Calculated properties

With DFT-r2SCAN, we obtain for KLi2AuO2 in Imm2 (remark: doubtful: it includes the strain energy of another functional's geometry) a total-energy difference E − E(ordered I4mm) of 285.1 meV atom⁻¹.